Compound, Symmetry, Case, Theory, Remark, Result
C, Fd-3m, "S on C's site next to interstitial H, net spin 0 μB at charge +1 and 1 μB at charge 0", r²SCAN, -, total mass-weighted distortion ΔQ (+1/0) 0.93 amu^½ Å; ΔR_max between charge states +1 and 0 0.12 Å
a 4-layer stack of GaSe in AbbA BccB CbbC BccB stacking, -, "sites lettered from the bottom, anions in capitals", rev-vdW-DF2, not checked against measurements, "lattice constant set equal to that of the freestanding monolayer 3.783 Å; Δφ (electrostatic potential in vacuum, above minus below) -24.3 mV; out-of-plane dipole moment per unit area P_2D (positive upward) -0.215 pC/m"
hafnon (hafnium silicate), -, "substitutional iron impurity at the hafnium site, charge 0, spin 3, about C1 symmetry, nucleus: O with 1 Si at 1.63 Å, 1 Fe at 2.11 Å and 1 Hf at 2.26 Å, 2.11 Å from the atom with the most spin", r2SCAN on HSE06 geometries, the ground state is unsure, ∫(ρ↑ − ρ↓) dV over the atom's Voronoi cell 0.106 electrons
clean α-Al2O3(0001) surface, -, "ligand transfer O* + SO2Cl2 → O-SO2Cl* + Cl*, which hands Cl to a top Al atom (originally bonded to 3 O), surface area of 1.37 nm² per cell", r2SCAN+rVV10, includes a rearrangement of the surface, ΔZPE of reaction (separated reactants → product) 0.03 eV
amorphous In-Ga oxide (In:Ga = 3:1), -, "O atom (bonded to 3 In and 1 Ga; to 4 In without the defect; 3.63 Å from the defect) at interstitial H (charge -1; as a hydroxyl; nearest metals Ga at 2.4 Å, In at 2.4 Å, In at 2.5 Å, In at 2.7 Å and In at 3.5 Å)", LAK on r2SCAN geometries, "such values missed their lab check; a learned potential made the glass; metals trap two of the electrons, and in HSE06 such forms are almost never as stable as charge +1; includes a lasting rearrangement of the glass", C_Q (e²qQ/h) of ¹⁷O 1.20 MHz
the reaction CH3OH* → CH3* + OH* on Mo(321) precovered with 10.8 F per nm², -, 1.11 nm² cell, harmonic transition-state theory on RPBE//rev-vdW-DF2, "a structure isn't fully relaxed; the reactant is unbound in this method, so this means little", "200 °C forward rate constant, log10(k/s⁻¹) 5.3; 300 °C forward rate constant, log10(k/s⁻¹) 7.2; 400 °C forward rate constant, log10(k/s⁻¹) 8.6"
hexagonal lanthana, -, "substitutional nitrogen impurity at the oxygen site complexed with a substitutional fluorine impurity at the oxygen site, charge 0, on the O site with 6 La at 2.73 Å and the O site with 4 La at 2.37 to 2.45 Å, atom: O with 4 La at 2.31 to 2.46 Å, 4.9 Å from the defect", r²SCAN, -, net Bader charge on O in the ground state -1.36 e; O Bader charge variation ΔQ with respect to the perfect lattice 0.00 e
bixbyite indium(III) oxide, Ia-3, "substitutional gallium impurity at the indium site complexed with a substitutional carbon impurity at the oxygen site, charge +3, spin 1/2, on the In site with 6 O at a mean 2.19 Å, about C1 symmetry, nucleus: In with 5 O at 2.08 to 2.19 Å, 4.11 Å from the atom with the most spin", HSE, probably depends on the cell's size; the isotropic part lacks core polarization, A_iso(¹¹⁵In) 610 MHz; anisotropic ¹¹⁵In hyperfine interaction constant b (A∥ = a + 2b) 9.99 MHz